Simulation summary

[r²SCAN+rVV10] clean (110) surface of tungsten, reaction benzaldehyde → C7H5O* + H* (by C-H scission), 1.13 nm² of surface per supercell (remark: not checked against measurements): reaction energy (from the separated reactants to the adsorbed products, with the surface annealed) = -5.31 eV
[rev-vdW-DF2//r²SCAN+rVV10] clean (111) surface of copper, reaction triazole → C2H3N3* (with its ring open; triazole = 1,2,4-triazole), 0.88 nm² of surface per supercell (remark: not checked against measurements): reaction energy (from the separated reactants to the adsorbed products, with the surface annealed) = -0.82 eV
[optB88-vdW//rev-vdW-DF2] elementary step cyclo[CH(SiH₂)CHCHCHCH]_ads → Cp_ads + SiH₂_ads at the silicon-terminated Mo₃Si(110) surface (remark: not checked against measurements): reaction energy (each species adsorbed separately) = -0.05 eV
[rev-vdW-DF2] surface dissociation step NHNH(ad) → 2 NH(ad) on molybdenum(110) (remark: not checked against measurements): reaction energy (each species adsorbed separately) = -2.44 eV
[r²SCAN+rVV10] H-terminated Si(110) (one H per surface Si atom), etch step (*Si)(*SiH)SiF2 → the surface without it + SiF2(g) (SiF2 leaving; once the site has reacted with 1 HF), simulation box with 1.25 nm² in-plane area (remark: not checked against measurements): reaction energy (to the adsorbed products, before desorption) = 1.69 eV
[rev-vdW-DF2] surface reaction CC(O)CHC(C)O_ads → CC(O)CHCO_ads + C_ads over Rh(211) (remark: not checked against measurements): reaction energy (each species adsorbed separately) = -0.02 eV
[optB88-vdW//rev-vdW-DF2] the reaction Ti(C2H5)CpCl2* → TiCpCl2* + C2H5* on Al-terminated Al3Ti(110) (remark: this method puts whole depositions too far uphill; a bond is so stretched that an adsorbate may be little more than its pieces): reaction energy (each species adsorbed separately) = -0.66 eV
[RPBE//r²SCAN+rVV10] clean (001) surface of germanium with 2×1 periodicity, reaction GeCl2(g) → GeCl2* (addition to dangling bonds; the Ge atom bridges the two sites) at the two atoms of one dimer (bare Ge and bare Ge), slab model with a 2.56 nm² lateral cell (remark: not checked against measurements): reaction energy (from the separated reactants to the product) = -0.41 eV
[r²SCAN+rVV10//rev-vdW-DF2] surface step NH₃* + Cl* → NH₂* + HCl* on γ-TiAl(110) terminated by Al (remark: not checked against measurements; the slab's lower magnetic state isn't used): reaction energy (each species adsorbed separately) = 1.04 eV
[r²SCAN+rVV10] amorphous MoO₃, OH coverage 4.1 nm⁻² (native MoOx model), reaction O-[C6H11]* + MoCl5 → O-MoCl4* + [C6H11]Cl at a full inhibitor layer of 3-hexyne (bound by hexyne + H* → C6H11*; 2.7 per nm²), less one molecule per cell,, 1.46 nm² of surface per supercell (remark: not checked against measurements; a structure isn't fully relaxed; one patch of a glass that a learned potential made): reaction energy (from the separated reactants to the adsorbed products) = 0.14 eV
[optB88-vdW//r²SCAN+rVV10] bare TiN(100) slab, reaction WF6 → WF5* + F* at a full inhibitor layer of aniline (bound by aniline → C6H6N* + ½ H2; 4.5 per nm²), 1.78 nm² of surface per supercell (remark: not checked against measurements; other bonds change too): reaction energy (from the separated reactants to the adsorbed products) = -1.60 eV
[RPBE//rev-vdW-DF2] reaction CHC* → CH* + C* on Si-terminated TiSi(210) (axes b < c < a) (remark: not checked against measurements; the surface itself rearranges): reaction energy (each species adsorbed separately) = 0.68 eV
[optB88-vdW//rev-vdW-DF2] the reaction Ir(cod)* + O* → Ir(cyclo[CCH2CH2CHCHCH2CH2CH])* + OH* on Ir(111), cod: 1,5-cyclooctadiene (remark: this method puts whole depositions too far uphill): reaction energy (each species adsorbed separately) = 0.20 eV
[optB88-vdW//rev-vdW-DF2] CCH₂CH₂C* → CCH₂CHC* + H* on Ru(0001) (remark: not checked against measurements): reaction energy (each species adsorbed separately) = -0.11 eV
[PBE0-D3(BJ) on r²SCAN+rVV10 geometries] a-GeO₂, reaction Ge-O + HF → Ge-F + H-O of one molecule with one Ge-O bond, attack on Ge bonded to 4 O, cleaving one typical 1.75 Å bond to O that bridges 2 Ge at 132° (remark: the same calculation in r2SCAN+rVV10 missed its lab check on reaction energies; a learned potential made the glass; the attacked bond doesn't fully break): reaction energy (from the free gas and the empty glass, negative if favourable) = 0.05 eV
[RPBE//rev-vdW-DF2] reaction AlH2(Me-amd)* → AlH(Me-amd)* + H* on Al-terminated RuAl(100), Me-amd: N,N'-dimethylacetamidinate (remark: this method puts whole depositions too far uphill): reaction energy (each species adsorbed separately) = 0.65 eV
[RPBE//rev-vdW-DF2] the reaction Al(CH3)2Cl* + IrF6* → Al(CH3)2ClF* + IrF5* on Al/Ir-terminated IrAl(110) (remark: this method puts whole depositions too far uphill; the surface itself rearranges): reaction energy (each species adsorbed separately) = -2.44 eV
[optB88-vdW//rev-vdW-DF2] NbF₅(a) + H(a) → NbF₄(a) + HF(a) on NbSi₂(10-12) (Si-terminated) (remark: this method puts whole depositions too far uphill): reaction energy (each species adsorbed separately) = 0.82 eV
[rev-vdW-DF2//r²SCAN+rVV10] amorphous SiO2 with 4.1 OH per nm², reaction O-[C3H9Si]* + Hf(OiPr)4 → O-Hf(OiPr)3* + [C3H9Si]OiPr (Hf(OiPr)4 = tetraisopropoxohafnium) at a full inhibitor layer of (dimethylamino)trimethylsilane (bound by SiMe3(NMe2) + H* → SiC3H9* + C2H7N; 2.8 per nm²), 1.45 nm² cell (remark: not checked against measurements; one patch of a glass that a learned potential made; the separated products may be too high; the slab has a lower form): reaction energy (from the separated reactants to the separated products) = -0.18 eV
[optB88-vdW//rev-vdW-DF2] transfer of one hydrogen atom from adsorbed CH₃C(CH)(CH₂)NH₂ to the Mo/N-terminated β-Mo₂N(001) surface to leave adsorbed CH₃C(C)(CH₂)NH₂ (remark: not checked against measurements): reaction energy (each species adsorbed separately) = -0.12 eV
[RPBE//rev-vdW-DF2] Al(C₂H₅)₂F* → Al(C₂H₅)F* + C₂H₅* on Al/Ni-terminated NiAl(110) (remark: this method puts whole depositions too far uphill): reaction energy (each species adsorbed separately) = 0.05 eV
[RPBE//rev-vdW-DF2] the reaction cyclo[CH2CH2CHCHCH]* → CpH* + H* on Hf/N-terminated HfN(100) (remark: not checked against measurements; the program warned about an electronic state): reaction energy (each species adsorbed separately) = -0.01 eV
[RPBE//rev-vdW-DF2] reaction Mo(cyclo[CCHCHCHCHCH])(C6H6)* → Mo(C6H6)* + cyclo[CCHCHCHCHCH]* on Si-terminated hexagonal MoSi2(10-11) (remark: this method puts whole depositions too far uphill): reaction energy (each species adsorbed separately) = -1.20 eV
[optB88-vdW//rev-vdW-DF2] scission of chemisorbed SiH₂Cl into adsorbed SiHCl and adsorbed H on CsCl-type RuSi(110) with Ru/Si termination (remark: not checked against measurements): reaction energy (each species adsorbed separately) = 0.22 eV
[rev-vdW-DF2] splitting of chemisorbed CH₃C(CH₂)NH into adsorbed CH₃C(CH₂)N and a hydrogen adatom on Si-terminated NiSi₂(111) (remark: not checked against measurements): reaction energy (each species adsorbed separately) = 0.18 eV
[rev-vdW-DF2//r²SCAN+rVV10] Ti(0001) with 3.4 F per nm² on its terrace, etch step *TiF2 + *F → TiF3(g) (the Ti is an adatom, and takes F from the terrace), 1.19 nm² cell (remark: not checked against measurements; its electronic state is in doubt; r2SCAN+rVV10's magnetism here may be an artefact; the open-shell product is less sure): reaction energy (to the separated products) = 4.21 eV, desorption energy of the gaseous product = 3.61 eV, desorption energy of the gaseous product (from its lowest adsorbed form found) = 3.85 eV
[rev-vdW-DF2//r²SCAN+rVV10] F-covered Pt(111) (0.9 F atoms per nm² on the terrace), etch step *PtF5 + *F → PtF6(g) (the Pt is an adatom, and takes F from the terrace), periodic surface cell, 1.07 nm² in area (remark: not checked against measurements; its electronic state is in doubt; other bonds change too): reaction energy (to the adsorbed products, before desorption) = 0.11 eV
[RPBE//rev-vdW-DF2] SiCl₂OCH(CH₂N(CH₃)₂)(CH₃)* dissociation to SiCl₂* + dmap* over NiSi(111) (Ni/Si termination), dmap: 1-dimethylamino-2-propoxide (remark: not checked against measurements): reaction energy (each species adsorbed separately) = -0.50 eV
[HSE06-D3(BJ)//r²SCAN+rVV10] InF3(01-12), ligand transfer F* + Sn(acac)2 → acac* + SnF(acac), which hands acac to a top In atom (originally bonded to 6 F), 1.17 nm² cell (remark: not checked against measurements): reaction energy (from the separated reactants to the separated products) = -0.64 eV
[r²SCAN+rVV10] a-InGaZnO₄, reaction Ga-O + H2 → Ga-H + H-O of one molecule with one Ga-O bond, at one 2.11 Å bond picked as typical, with the attacked Ga bonded to 5 O, and the leaving O to 1 Zn, 2 In and 1 Ga at angles of 98°, 110° and 139° to the bond (remark: this method missed its lab check on reaction energies; a learned potential made the glass; other bonds change too; the search is unsure in glasses with a metal; reducing the cations instead may be far more favourable): reaction energy (from the free gas and the empty glass, negative if favourable) = 1.03 eV
[rev-vdW-DF2] SiH₃SiH₂SiH₂ dissociation into SiH₃SiH₂ and SiH₂ on the Ni-terminated (100) surface of δ-Ni₂Si (lattice axes b < a < c) (remark: not checked against measurements; an adsorbate has partly split; a bond is so stretched that an adsorbate may be little more than its pieces): reaction energy (each species adsorbed separately) = -0.24 eV
[rev-vdW-DF2//r²SCAN+rVV10] amorphous Si3N4 with 4.3 NH2 and 4.3 NH per nm², reaction [C2H3O2]* + Mo(PhEt)2 → [C2H3O2]Mo(PhEt)* + PhEt (Mo(PhEt)2 = bis(ethylbenzene)molybdenum) at a full inhibitor layer of acetic acid (bound by AcOH + NH2* → C2H3O2* + NH3; 4.3 per nm²), less one molecule per cell,, 1.16 nm² cell (remark: not checked against measurements; its edge-sharing tetrahedra may be unusually reactive; one patch of a glass that a learned potential made; the slab has a lower form): reaction energy (from the separated reactants to the separated products) = 0.49 eV